According to ωB97M-V//ωB97X-D3(BJ), gaseous NbBr2⁺ (triplet, cation of: niobium dibromide) (remark: the singlet is spin-contaminated, so the true gap is probably about twice this) has an electronic energy of the singlet relative to the triplet of 0.33 eV. According to r2SCAN+rVV10 with HSE06 band edges, interstitial Al in h-BN (P63/mmc) (in the growth that favours it most, with chemical potentials relative to the elements of -0.54 eV for Al) (remark: a lower state may be missing; an unsure finite-size correction; not checked against measurements) has a formation energy with Fermi level at valence band top (charge +3) of -0.40 eV and a formation energy with Fermi level at valence band top (charge +2) of 1.39 eV. At the ωB97M-V/SMD//B3LYP-D4 with no outer waters level, the aqueous-phase ligand exchange between [MnF2(H2O)4] and F⁻ yielding [MnF3(H2O)3]⁻ + H2O (remark: this method missed its lab check; the method's mean absolute error on like measurements is 8.1 log units) shows a log10 of the binding constant at 25 °C of 8.4 and a standard Gibbs energy of reaction at 25 °C of -47.9 kJ/mol. According to r2SCAN ΔSCF on r2SCAN+rVV10 geometries, a C atom (bonded to 3 H and N; one of 8 alike) of intact adsorbed Ti(NMe2)4 on pristine MgO(100) (surface coverage 0.71 nm⁻²) (remark: not checked against measurements) has a core-level C 1s binding-energy shift (relative to C bonded to 3 H and N in gaseous Ti(NMe2)4) of -0.65 eV, an initial-state part of the C 1s shift (relative to C bonded to 3 H and N in gaseous Ti(NMe2)4) of 0.20 eV and a final-state (screening) part of the C 1s shift (relative to C bonded to 3 H and N in gaseous Ti(NMe2)4) of -0.85 eV. According to harmonic transition-state theory on rev-vdW-DF2, the CH3C(CH2)CH3 + O → CH3C(CH2)CH2 + OH reaction with all species adsorbed on Mo(111) (remark: this method missed its lab check on barriers) has a log10 of the forward rate constant in s⁻¹ (200 °C, per site at unit coverages) of 5.9, a log10 of the forward rate constant in s⁻¹ (300 °C, per site at unit coverages) of 7.0, a log10 of the forward rate constant in s⁻¹ (400 °C, per site at unit coverages) of 7.9 and a log10 of the backward rate constant in s⁻¹ (300 °C, per site at unit coverages) of 8.6. At the r2SCAN with HSE06 band edges level, interstitial Cr in monoclinic ZrO2 (P21/c) (in the growth that favours it most, with chemical potentials relative to the elements of 0 eV for Cr) (remark: a lower state may be missing; the defect may not keep this charge in a larger cell; an unsure finite-size correction; not checked against measurements) shows a formation energy with Fermi level at valence band top (charge +6) of -8.39 eV. According to r2SCAN, an isolated 0.76 nm thick (110) slab of Cu (Fm-3m, No. 225) (conduction along [001] at 300 K, 6 atomic planes thick) (remark: not checked against measurements) has a ballistic conductance per width of 10.3 G₀/nm, a ballistic conductance per cross-sectional area of 1.05 ×10¹⁵ S/m², a ratio to the bulk's ballistic conductance per area of 0.949 and a ratio to the bulk's conductivity (at the same constant relaxation time) of 0.774. At the transition-state theory on HSE06-D3(BJ)//r2SCAN+rVV10 level, tetrakis(dimethylamido)hafnium adsorbed on a full inhibitor layer of ethanol (bound by EtOH + OH* → C2H5O* + H2O; 5.9 per nm²), less one molecule per cell, on amorphous HfO2 with 6.7 OH per nm² (1.19 nm² cell) (remark: not checked against measurements; one patch of a glass that a learned potential made; with estimated vibrations) shows a Arrhenius activation energy of molecular desorption (250 °C) of 0.83 eV, a log10 of the rate constant of molecular desorption in s⁻¹ (150 °C) of 9.2, a log10 of the rate constant of molecular desorption in s⁻¹ (250 °C) of 11.1 and a log10 of the rate constant of molecular desorption in s⁻¹ (350 °C) of 12.4. According to PBEsol Born charges, the cell's unreacted O-H bonds (9, held in place) around the step O-H* + SiMe3(NMe2) → O-SiMe3* + HNMe2 on fully OH-covered Si-face 4H-SiC(0001) surface (one OH on each surface Si) (lateral cell size 1.0 nm²) (remark: not checked against measurements; an idealized termination; rough, from few k-points) has a summed infrared intensity of their stretches (before the step, field normal to the surface) of 57 km/mol. According to RPBE, the CsCl-type RuSi(110) / 6.7 O atoms per nm² / CsCl-type RuSi(110) junction (listed from the bottom up, close-packed rows parallel) (remark: the same calculation in r2SCAN missed its lab check; an idealized interface; the parted faces rebuild; a lower structure may exist) has a work of separation (at the weakest cut) of 1.47 J/m². At the HSE06 on r2SCAN geometries level, the intrinsic I1 fault on the (0001) plane in Si (P63/mmc, No. 194) (remark: not checked against measurements) shows a fault energy of -39.2 mJ/m². At the r2SCAN level, a Zn atom (bonded to 4 O; 3.10 Å from the defect) at interstitial H (charge -1; as a hydroxyl; nearest metals Zn at 2.5 Å, Zn at 2.6 Å, In at 2.7 Å, Ga at 3.0 Å and Zn at 3.0 Å) in a-InGaZnO (In:Ga:Zn = 1:3:6) (remark: not checked against measurements; a learned potential made the glass; it may ionize in a larger cell; metals trap two of the electrons, and in HSE06 such forms are almost never as stable as charge +1; includes a lasting rearrangement of the glass; without the cell's charged background, about 0.2 eV higher per unit of positive charge; with the core hole its sign may differ) shows an initial-state Zn 1s binding-energy shift (relative to its element's mean in the defect-free film) of -0.01 eV and an initial-state Zn 1s binding-energy shift (relative to the same atom without the defect) of -0.04 eV. According to r2SCAN, a Ga atom (neighbours O at 1.81, 1.88 and 1.90 Å; nearest metal Zn at 2.92 Å; 1.73 Å from the defect) with the most spin in its sphere at an O vacancy (charge +1; the missing O was bonded to 2 Ga and 1 Zn; nearest metals Ga at 1.7 Å, Ga at 1.8 Å, Zn at 2.0 Å, Ga at 2.7 Å and Zn at 3.4 Å) in a-InGaZnO (In:Ga:Zn = 1:3:2) (remark: not checked against measurements; a learned potential made the glass; this method's Ga and In couplings were 30 to 70% too small in two measured radicals; the isotropic part lacks core polarization; this form is never the stable one in HSE06) has an isotropic ⁶⁹Ga hyperfine coupling of 1627 MHz, a principal ⁶⁹Ga hyperfine value (smallest in size) of 1557 MHz, a principal ⁶⁹Ga hyperfine value (middle in size) of 1560 MHz and a principal ⁶⁹Ga hyperfine value (largest in size) of 1763 MHz. According to ωB97M-V/SMD//B3LYP-D4, the 2nd Si-N scission intermediate (Si nitride model cluster: Si(NH2)2F-NHSiH3, etching species: OH⁻, solvent: water) (2 further explicit waters, etchant at 1 mol/L, associative path; at this point: adduct) has a Si-N Wiberg bond order (bond to the leaving group) of 0.30, an intrinsic atomic orbital charge on the central Si of 1.81 e, an intrinsic atomic orbital charge on the leaving N of -0.95 e and a Si-O Wiberg bond order (new bond) of 0.76. At the HSE06 on r2SCAN geometries level, a Zn atom (bonded to 4 O; 2.52 Å from the defect) at interstitial H (charge -1; as H on metal; nearest metals Zn at 1.7 Å, Zn at 1.7 Å, Zn at 2.4 Å, Zn at 2.5 Å and Zn at 3.0 Å) in InGaZnO4 (amorphous, quench rate = 270 K/ps) (remark: such values missed their lab check; a learned potential made the glass; usually not the lowest form at this charge) shows a quadrupole coupling C_Q of ⁶⁷Zn of 18.6 MHz. At the LDA level, anatase TiO2 with 1 Ce for Ti in 8 formula units (stress-free, space group Cmm2, the ideal anatase cell's axes a ≤ b) (remark: not checked against measurements; functionals give different space groups) shows a lattice constant a of 3.740 Å, a lattice constant b of 3.814 Å, a lattice constant c of 9.988 Å and a volume per formula unit of 35.62 Å³. According to HSE06, Os incorporated on the Si sublattice (Os_Si) in beta-Si3N4 (spin magnetic moments of 0 and 1 μB in charge states -2 and -3, respectively) (remark: one charge is never the lowest (negative U); the spin is unsure) has a transition level above valence band (-2/-3) of 4.10 eV and a transition level below conduction band (-2/-3) of 1.67 eV. According to DD-PBE0 on HSE06 geometries, a vacancy of Ge next to interstitial O in diamond-cubic Ge (Fd-3m) (at the measured lattice, charge -1, spin 1/2, about Cs symmetry, nucleus: Ge with 4 Ge at 2.47 to 2.55 Å, 2.55 Å from the atom with the most spin) (remark: probably depends on the cell's size; sensitive to the k-mesh) has a net spin on the atom (in its Voronoi cell) of 0.043 electrons. At the binary-encounter-Bethe (BEB) theory on Hartree-Fock orbitals with an ωB97M-V threshold level, gaseous RuS2 (name: ruthenium disulfide) (remark: not checked against measurements; its ionization threshold is unsure; Hartree-Fock's electronic state may differ from DFT's; a ground state's spin is unsure) shows a total electron-impact ionization cross section at 70 eV of 11.6 Å², a total electron-impact ionization cross section at 100 eV of 11.1 Å², a total electron-impact ionization cross section at 200 eV of 8.62 Å², a total electron-impact ionization cross section at 500 eV of 5.00 Å² and a total electron-impact ionization cross section at 1000 eV of 3.02 Å². According to r2SCAN+rVV10, InMe2(OiPr) adsorbed on α-cristobalite SiO2(101) with 4.9 single silanols per nm² (coverage 0.61 per nm², reacted: InC5H14O (with H from the surface, on O)) (remark: this method missed its lab check; counts from the monomer, though the vapour can be largely dimers; other products may be lower) has a reactive adsorption energy from the gas (negative if exothermic) of -1.97 eV. At the ωB97M-V//ωB97X-D3(BJ) level, gaseous SnH2Cl2 (name: dichlorodihydridotin) shows a Sn 5p share of the extra electron's orbital in the relaxed anion of 41 %, a Cl 3p share of the extra electron's orbital in the relaxed anion of 29 %, a Sn 5s share of the extra electron's orbital in the relaxed anion of 21 %, a H 1s share of the extra electron's orbital in the relaxed anion of 6 % and a root-mean-square radius of the extra electron's orbital in the relaxed anion of 2.1 Å. According to DD-RSH-CAM, Cu in an interstitial position (Cu_i) in anatase TiO2 (I41/amd, No. 141) (remark: a lower state may be missing; less sure for a partly filled d or f shell; this method missed its lab check) has a transition level above valence band (+3/+2) of 0.93 eV, a transition level below conduction band (+3/+2) of 3.73 eV, a transition level above valence band (+2/+1) of 4.55 eV and a transition level below conduction band (+2/+1) of 0.11 eV. At the RPBE level, a single Ti adatom on the Ti(0001) surface (remark: the same calculation in r2SCAN+rVV10 missed its lab check on metal adatoms) shows an adsorption energy from the free atom (negative if bound) of -4.108 eV. At the ωB97M-V//ωB97X-D3(BJ) level, the gas-phase dissociation RhOI⁻ → RhI + O⁻ (remark: not checked against measurements; unsure, as CCSD(T) disagrees) shows a dissociation energy at 0 K of 5.03 eV. According to r2SCAN + harmonic transition-state theory, oxygen vacancy near the a-SiO2/a-InGaZnO4 interface (0.8 Å into the amorphous InGaZnO4 from interface 1, total charge 0, reaction: among the atoms of the O vacancy + H2, a step that breaks Ga-H, In-O, In-O, In-Si and O-H and forms Ga-H, In-O, In-O and Si-H) (remark: one path at one site in one model; a more direct path may be much lower; only H's modes are counted, with one too many at the saddle; no tunnelling; not checked against measurements) has a kinetic isotope effect on the forward rate, hydrogen over deuterium (at 125 °C) of 2.0, a kinetic isotope effect on the forward rate, hydrogen over deuterium (at 400 °C) of 1.4, a kinetic isotope effect on the reverse rate, hydrogen over deuterium (at 125 °C) of 1.1 and a kinetic isotope effect on the reverse rate, hydrogen over deuterium (at 400 °C) of 1.0. At the PBEsol level, the Σ53 (6-41)[11-2] symmetric tilt grain boundary in bcc W (remark: the same calculation in r2SCAN missed its lab check) shows a grain boundary energy of 2.756 J/m². At the ωB97X-D3(BJ) level, gaseous Si(nPr)(OMe)2⁻ (singlet, anion of: dimethoxo(propyl)silicon) shows a zero-point energy of 4.837 eV. At the TASK level, a Si dangling bond (backed by three Si, a centre of the Pb family) near the interface of SiO2 layer on Si0.75Ge0.25(110) strained to match silicon in-plane (distance from interface 2 into the Si0.75Ge0.25: 0.8 Å) (remark: one site in one model; the same calculation in HSE06 failed its lab check on Si and SiC) shows a transition level above valence band of Si0.75Ge0.25 (0/-1) of 0.77 eV. At the ωB97M-V/SMD//B3LYP-D4 level, the aqueous cleavage of the Si-O bond of Si(OH)3-OSiH3 (a cluster model of SiO2) by OH⁻ (4 further explicit waters, etchant at 1 mol/L, associative path) (remark: this method missed its lab check) shows a gas-phase electronic part of the Gibbs energy barrier at 25 °C of 31.0 kJ/mol, a continuum solvation part of the Gibbs energy barrier at 25 °C of 21.1 kJ/mol, a zero-point part of the Gibbs energy barrier at 25 °C of 2.0 kJ/mol, a thermal enthalpy part of the Gibbs energy barrier at 25 °C of -4.6 kJ/mol and an entropic (-TΔS) part of the Gibbs energy barrier at 25 °C of 11.7 kJ/mol. At the PBEsol level, the band of the Hf-Cl stretch of Cl bonded to Hf (one mode per cell) at the reacting site after the step N-H* + HfCl4 → N-HfCl3* + HCl on (10-10) surface of AlN with one NH2 group bonded to each outermost aluminum and one hydrogen atom to each outermost nitrogen (lateral cell size 0.9 nm²) (remark: the product may have lower forms; less sure, as it couples to atoms that were held) shows a harmonic wavenumber of 360 cm-1. At the PBEsol on rescaled r2SCAN geometries level, an isolated 3.11 nm thick (111) slab of Ir (Fm-3m, No. 225) (conduction along [10-1] at 300 K, 14 atomic planes thick) (remark: not checked against measurements) shows a ballistic conductance per width (Fermi level shifted by -0.2 eV) of 70.6 G₀/nm, a ballistic conductance per width (Fermi level shifted by -0.1 eV) of 70.5 G₀/nm, a ballistic conductance per width (Fermi level shifted by +0.1 eV) of 70.4 G₀/nm and a ballistic conductance per width (Fermi level shifted by +0.2 eV) of 68.8 G₀/nm. At the ωB97M-V//ωB97X-D3(BJ) level, the gas-phase dissociation HfBr(NMe2)⁺ → Hf(NMe2)⁺ + Br (remark: not checked against measurements) shows a dissociation energy at 0 K of 3.73 eV.